Computed values

Task: estimate the DFT-PBE result for niobium phosphide [Fm-3m].
Answer: mean atomic volume 16.3 Å3/atom

Task: estimate the PBE+D3(BJ) result for Bi2Sb2SeTe5 [Cm] (+4.5% uniaxial strain along [010], other dimensions held).
Answer: mean nearest-neighbour distance 3.008 Å, smallest first-neighbour distance of tellurium 2.963 Å and longest Te–X distance (X = first-shell neighbor) 3.279 Å

Q: What does DFT-PBE give for a sheet of W3MoS7Te (-2.4% biaxial strain in its plane) (remark: doubtful)?
A: The ionization potential is 5.07 eV.

Task: estimate the HSE06@PBE result for t-hafnia.
Answer: calculated bandgap energy 6.47 eV
Measurements on HfO2 (phase not stated) find a band gap of 5.8 eV.